Computed values

When defect complex of an oxygen vacancy and an added sulfur atom near the a-HfO$_{2}$/a-In$_{2}$O$_{3}$ heterointerface (within non-crystalline HfO$_{2}$, 2.0 Å from interface no. 1) is calculated with HSE06 (remark: one site in one model; this method missed its lab check), the isotropic S-33 hyperfine coupling of the atom with the most spin (charge state +1) is 108.5 MHz.
We ran HSE06 on defect complex of an oxygen vacancy and an added sulfur atom near the a-HfO$_{2}$/a-InGaZn$_{4}$O$_{7}$ heterointerface (within non-crystalline HfO$_{2}$, 0.2 Å from interface no. 1) (remark: one site in one model; this method missed its lab check) and found that its isotropic S-33 hyperfine coupling of the atom with the most spin (charge state +3) is 29.1 MHz.
We ran HSE06 on a Si dangling bond (backed by three O) with added S near the interface of SiO2 on Si(001) (within non-crystalline SiO$_{2}$, 3.1 Å from interface no. 1) (remark: one site in one model; this method missed its lab check) and found that its isotropic S-33 hyperfine coupling of the atom with the most spin (charge state 0) is 10.7 MHz.